Simulation summary

compound, space group, case, theory, remark, result
Ir (iridium), Fm-3m, "ruthenium as a solute on the (111) face, unreconstructed, with the B step (close-packed, with a triangular microfacet), on the vicinal (332) surface with terraces 12.5 Å wide, one Ru per 8.1 Å of step, with Ru in place of a step-edge Ir atom", r²SCAN+rVV10 on rescaled PBEsol geometries, relaxed with another moment than this method's; a lower electronic state may be missing, local magnetic moment on Ru 1.1 μB
wurtzite Al0.86Sc0.14N(0001) capacitor with N-terminated WN(0001) electrodes under short-circuit boundary conditions, -, "8 cation planes thick, ordered alloy with zigzag chains of the rarer cation, NiAs-type WN strained to fit the film, abrupt single-domain model, at the interface that the polarization points toward", r²SCAN+rVV10, not checked against measurements; an electrode reconstructed, Al(film)–W(electrode) contacts per unit interface area 9.9 per nm²; minimum Al(film)–W(electrode) interatomic distance d_min 3.16 angstrom; mean interfacial bond length between film Al and electrode W 3.28 angstrom; Sc(film)–W(electrode) contacts per unit interface area 4.9 per nm²; minimum Sc(film)–W(electrode) interatomic distance d_min 3.32 angstrom; mean interfacial bond length between film Sc and electrode W 3.33 angstrom
bare Ru(0001) surface, -, "C atom (bonded to H and 2 C, and to Ru of the surface; one of 4 alike) of intact adsorbed CpH, coverage 0.99 per nm²", PBEsol ΔSCF on r²SCAN+rVV10 geometries, not checked against measurements, "core-level C 1s binding-energy shift (relative to C bonded to H and 2 C in gaseous CpH, a mean over 4 such atoms, after adding the adsorbate-free surface's work function) -0.99 eV"
"breaking of the Si-O bond in a cluster model of SiO2, SiF3-OSi(OH)3, on reaction with HF in the aqueous phase", -, "6 further explicit waters, etchant at 1 mol/L, associative path", ωB97M-V/SMD//B3LYP-D4, this method missed its lab check, contribution of the gas-phase electronic energy to Δ‡G at T = 25 °C 62.8 kJ mol⁻¹; continuum solvation contribution to ΔG‡ at 25 °C -32.6 kJ mol⁻¹; zero-point vibrational energy (ZPVE) contribution to the Gibbs energy of activation at 25 °C -3.3 kJ mol⁻¹; thermal enthalpy term in the activation free energy at 25 °C 0.0 kJ mol⁻¹; −TΔS‡ at 25 °C -1.7 kJ mol⁻¹
GaN(10-10) (clean surface), -, "etch step SOCl2(g) → Cl (on 1 Ga) + SOCl (on 1 Ga and 1 N) (SOCl2 breaking its S-Cl bond), 0.99 nm² cell", HSE06-D3(BJ)//r²SCAN+rVV10, not checked against measurements, adsorption energy ΔE_ads of the unreacted species (more negative = more strongly bound) -0.71 eV
CH3CH(CH3)OH* → CH3CH(CH3)O* + H* on Mo(110) already carrying 1.8 × 10¹⁴ CH2CHCHCH2/cm², -, 1.12 nm² cell, rev-vdW-DF2, this method missed its lab check on clean surfaces' barriers; the layer has a lower arrangement that the search missed; any barrier to entering the layer is left out, "transition-state level on the energy profile, with the gas-phase reactant as zero -0.51 eV"
cluster of 4 Sb atoms on adsorbate-free Ge(100) in the p(2×2) buckled-dimer reconstruction, -, unreacted with the surface, HSE06+D3(BJ)//r²SCAN+rVV10, the same calculation in r2SCAN+rVV10 missed its lab check, E_upright/heaped − E_flat 0.42 eV
β-silicon nitride, -, "P–Mg defect pair (P_Si–Mg_Si), charge +1, spin 1, about C1 symmetry, nucleus: Si with 4 N at 1.72 to 1.74 Å, 1.74 Å from the atom with the most spin", DD-PBE0 on HSE06 geometries, the isotropic part lacks core polarization, Si-29 contact hyperfine constant 15.1 MHz; axial component b of the ²⁹Si hyperfine tensor (A∥ = a + 2b) -0.18 MHz
"fluorinated monoclinic HfO2(001), with 7.6 bridging F per nm²", -, "Cl atom (bonded to B, and to Hf of the surface) of intact adsorbed BCl3, coverage 0.95 per nm²", HSE06 ΔSCF on r²SCAN+rVV10 geometries, "not checked against measurements; one of several forms of this termination; the surface is metastable, as it has a lower form; partly dissociated, with a bond stretched by over 18%", Cl 2p3/2 XPS chemical shift referenced to the Cl atom bonded to B in the free BCl3 molecule -2.46 eV
ZrSiO4 (zirconium orthosilicate), I4_1/amd, "vacancy–Al defect pair (V_O–Al_Si), charge +1", r2SCAN, "such values missed their lab check, which had only other elements", "ΔEB(Zr 3d) w.r.t. perfect bulk (initial-state approx., 1 atom, 2.8 Å from defect center) 0.34 eV; ΔEB(Zr 3d) w.r.t. perfect bulk (initial-state approx., 1 atom, 3.3 Å from defect center) 0.07 eV; ΔEB(Zr 3d) w.r.t. perfect bulk (initial-state approx., 1 atom, 3.5 Å from defect center) 0.53 eV"
Ge4SeS3, P-1, "Zr substituting for Ge, an ordered alloy, on the 2i site with 2 S + 1 Se neighbours at a mean 2.48 Å, with the pure elements as reservoirs", rev-vdW-DF2 with HSE06 band edges, not checked against measurements, defect formation enthalpy with the Fermi energy at midgap -1.31 eV; stable charge state q at midgap EF 1 e
"aqueous reaction Si(OH)3-NH2 + HF2⁻ (Si–N scission, SiN_x cluster model)", -, "1 further explicit water, etchant at 1 mol/L, associative path", ωB97M-V/SMD//B3LYP-D4, this method missed its lab check; the change with temperature is unreliable; with so few waters the barrier may be far off; ωB97M-V's Si-N barriers are far below those from measured etch rates, "ΔG‡(80 °C, largest rise from reactants or any earlier minimum) 57.3 kJ mol⁻¹; common logarithm of the transition-state theory (TST) rate per bond per second in 1 molar etchant at 80 °C 4.4"
an O vacancy in a stack of amorphous Al2O3 between TiN(001) electrodes, -, "5.3 Å from the electrode's outer plane at interface 2, in the amorphous Al2O3, at a site bonded to 3 Al, 8.6×10¹³ per cm²", r2SCAN, one site in one model; not checked against measurements, "scavenging energy of this site's O into the electrode onto an inner N site, the displaced N moving towards or into the interface (negative if favorable) 5.67 eV"
cleavage of SiHCl3* into SiCl3* + H* on a tetragonal WSi2(112) slab terminated by Si and pre-covered by 4.8 CH3 per nm², -, 1.24 nm² cell, rev-vdW-DF2, "the layer rearranges into a higher form than its reference, and a lower one may exist", "r(Si···H) of the scissile bond in the transition structure 1.62 angstrom; magnitude of the imaginary vibrational wavenumber at the saddle point, slab kept rigid 189 cm-1; Q_ads^TS (Bader, net) -0.31 e; change in forward activation energy on including zero-point energy -0.09 eV"
amorphous ternary oxide containing indium and zinc in a mole ratio of 5 to 1, -, "O atom (bonded to 3 In at 2.11 to 2.15 Å), defect-free, quenched sample 3", r2SCAN, such values missed their lab check; a learned potential made the glass, ¹⁷O C_Q 4.93 MHz; ηQ 0.40
AlN (aluminum nitride), -, "S–Be defect pair (S_N–Be_Al), in its lowest form at each charge", HSE06, not checked against measurements, "(+1/0) charge transition level above the VBM at -1.5% hydrostatic volume change 0.243 eV; (+1/0) charge transition level above the VBM at +1.5% hydrostatic volume change 0.358 eV; (+1/0) charge transition level above the VBM at -2% biaxial strain in the (001) plane 0.354 eV; (+1/0) charge transition level above the VBM at +2% biaxial strain in the (001) plane 0.216 eV; CTL (+1/0) from the valence band edge at -1% strain, [100] uniaxial loading, most favourable orientation 0.320 eV; CTL (+1/0) from the valence band edge at +1% strain, [100] uniaxial loading, most favourable orientation 0.286 eV"
SnSSe (S-Sn-Se from the top) on ZrSe2 in the AbC BcA stacking, -, "sites lettered from the bottom, anions in capitals, strained to a common lattice", r²SCAN+rVV10, not checked against measurements, relative energy with respect to AbC AbC stacking 14.35 meV per unit cell; interlayer spacing d (between the facing atomic planes) 3.203 angstrom; electrostatic potential offset between vacuum plateaus (top minus bottom) -356.3 mV; rigid-layer shear mode frequency 12.6 cm-1; rigid-layer breathing mode frequency 29.8 cm-1; 2D electron density lost by the bottom layer to the top layer 1.83 ×10¹² cm⁻²
"Si0.5Ge0.5(100)-(2×1), with one Cl on each dimer atom", -, "etch step H(g) → H (on the site's own Si), with the surface's Si-Ge parted (the first reaction of H• near the Si-Ge back bond of (*Ge)(*GeCl)(*Si)SiCl), 1.22 nm² cell", RPBE//r²SCAN+rVV10, not checked against measurements; one random arrangement of the alloy, "adsorption energy E_ads prior to reaction, with negative values for exothermic adsorption 0.09 eV; energy change from the separated reactants to the product -1.01 eV"
OsAl, Pm-3m, "Y migration by the vacancy mechanism, on Al's site, paired with a vacancy of Al", optB86b-vdW on r²SCAN geometries, the same calculation in r2SCAN missed its lab check; an upper bound, Ea for diffusion at constant cv 3.37 eV
amorphous LaAlO3 with one added In atom, -, "charge +3, Fermi level at mid-gap, mean over cells' lowest sites", r2SCAN, not checked against measurements; a learned potential made the glass, formation energy in the In-rich limit (bulk In reference) 0.90 eV; solution energy referenced to the isolated In atom -1.50 eV
"Nb(CH3)* → Nb* + CH3* (NbSi2(10-12), Si-terminated, precovered with 9.8 Si nm⁻²)", -, 1.53 nm² cell, rev-vdW-DF2, this method missed its lab check on clean surfaces' barriers; the surface itself rearranges; the clean surface's value is doubtful, "ΔΔE_TS (covered − clean, each vs. gas phase) -0.74 eV"
"aqueous conversion of [Pb(HSO4)(H2O)5]⁺ (roughly octahedral, singlet, ligand bound by 1 sulfuryl O, protonated at sulfuryl O) to [Pb(HSO4)(H2O)3]⁺ (seesaw, singlet, ligand bound by 1 sulfuryl O, protonated at sulfuryl O)", -, "balanced by liquid water; ligand, in any protonation state: sulfate", LC-ωPBE-D3(BJ)/SMD//B3LYP-D4 with no outer waters, not checked against measurements, standard-state Gibbs free energy change (25 °C) -13.7 kJ mol⁻¹
a-GeSe2, -, "one Xe atom, at one cell's lowest site, centred 3.24 Å from the nearest atom of the undisturbed glass, closest contact Xe to Se 3.78 Å", rev-vdW-DF2 on r²SCAN+rVV10 geometries, not checked against measurements; a learned potential made the glass, incorporation energy relative to the isolated gas species (negative if bound) -0.19 eV
bare m-ZrO2(-111) surface, -, "C atom (in C3H5O2; bonded to 2 O and C) of reacted EtCOOH (split into C3H5O2 (on Zr) and H (on O)), coverage 0.75 per nm²", PBEsol ΔSCF on r²SCAN+rVV10 geometries, "not checked against measurements; other products may be lower; less sure, as electrons probably drifted into a level that the hole pulls down", core-level C 1s binding-energy shift relative to C bonded to 2 O and C in gaseous EtCOOH -1.39 eV
the reaction Co(CH3N(CH3)CH2CHN(CH3)CH3)Cl* → CoCl* + CH3N(CH3)CH2CHN(CH3)CH3* on Co(0001), -, -, r²SCAN+rVV10//rev-vdW-DF2, the same calculation in rev-vdW-DF2 missed its lab check; an earlier saddle may be higher, "ETS − EIS, with the adsorbed reactant as initial state 1.02 eV"
amorphous Ru80P20 with one added Bi atom, -, "relaxed from the largest voids, mean over sites", PBEsol on r²SCAN geometries, not checked against measurements; a learned potential made the glass; other atoms move most in some hops, "E_sol at the saddle point of the easiest hop, referenced to bulk Bi 4.37 eV"
C, Fd-3m, "Rh on C's site, net spin 0 μB at charge +1 and 1 μB at charge 0", r2SCAN, this method missed its lab check, transition level ε(+/0) measured from the VBM 2.47 eV; transition level ε(+/0) measured down from the CBM 1.89 eV
MoF6(g) + (21/2) SiH2I2(g) ⟶ MoSi2(s) + (3/2) SiF4(g) + 7 SiHI3(g) + 7 H2(g), -, -, RPBE//rev-vdW-DF2, "this method missed its lab check, putting depositions too far uphill", reaction energy (electronic) -6.98 eV; reaction free energy at 200 °C with each gas at 1 bar -8.62 eV; reaction free energy at 300 °C with each gas at 1 bar -8.92 eV; reaction free energy at 400 °C with each gas at 1 bar -9.25 eV
Ti5Si3 (pentatitanium trisilicide), P6_3/mcm, "F interstitial defect, most stable site, F next to 6 Ti, F taken from F2 gas", r²SCAN+rVV10 on rescaled r²SCAN geometries, not checked against measurements, energy of solution ΔE_sol (ZPE not included) -4.37 eV; solution energy E_sol with r²SCAN ZPE -4.36 eV
Mo2C (dimolybdenum carbide), Pbcn, "Ca substituting for Mo, rich limits set by the pure elements or spontaneous vacancies, ignoring other compounds", RPBE on r²SCAN geometries, not checked against measurements, heat of solution of bulk calcium at the Mo-rich limit 1.90 eV; heat of solution of bulk calcium at the C-rich limit 1.63 eV
"the aqueous conversion of [TeO(C2H5NO2)(OH)2] (seesaw, singlet, ligand bound by 1 carboxyl O, protonated at amine N) to [Te(C2H5NO2)(OH)4] (square pyramidal, singlet, ligand bound by 1 carboxyl O, protonated at amine N)", -, "balanced by liquid water; ligand, in any protonation state: glycinate", ωB97M-V/SMD//B3LYP-D4 with no outer waters, not checked against measurements, standard-state Gibbs free energy change (25 °C) 27.2 kJ mol⁻¹
W(CO)6 adsorbed on monolayer WSe2 (freestanding), -, "coverage 0.66 per nm², intact", r²SCAN+rVV10, -, "adsorbate charge state from Bader charge analysis (net charge, electron gain negative) -0.04 e; vacuum level shift upon adsorption -0.03 eV"